First-principles data

compound	case	functional	remark	Hirshfeld magnetic moment of Re [μ_B]	N↑ − N↓ [μ_B]
single Re atom on suspended single-layer 1T-SnS₂ with one V_S in the top face	where it lands from below	r2SCAN+rVV10	the spin state depends on the k-mesh	1.39	3